formula  space group  functional  density of states N(E) averaged over approximately EF ± 0.2 eV [states/eV per atom]  polycrystalline shear modulus in the Voigt-Reuss-Hill approximation [GPa]  E_VRH [GPa]  c11 [GPa]  c12 [GPa]  c13 [GPa]
Y3PdIn2Al3  P-62m  PBEsol  0.307  56.97  139.9  144.8  48.86  59.11